Computed values

formula; system; functional; remark; shortest Sn-Sn internuclear distance in the cluster [angstrom]; minimum distance to surface S atoms [angstrom]; q_B(cluster) [e]; Hirshfeld-partitioned net spin moment on the supported cluster [Bohr magnetons]; adhesion energy of the cluster to the support, without cluster relaxation energy (positive = attractive) [eV]
tin cluster (n = 6) on a monolayer WS2 support; lowest flat-lying form; r2SCAN+rVV10; the flat form isn't level; 2.78; 2.91; 0.47; 0.0; 1.41